DFT results

crystal, symmetry, method, result
MgZnSe2, I-42d, DFT-r2SCAN, D_calc 4.20 g/cm3; signed distance to the hull of all other phases (positive above) 14 meV per atom; E_coh 3.21 eV/atom
(110)-oriented AgAlTeS surface, Cc, r2SCAN+rVV10, surface energy γ 0.48 J/m^2